Simulation summary

tantalum trialuminide (I4/mmm), D022 structure, under a constant hydrostatic pressure of 8 GPa, in shear on (001) along [010], other stresses relaxed, stress and strain counted from the hydrostatic state | r2SCAN | ΔH_strain at 21% shear strain 238.5 meV per atom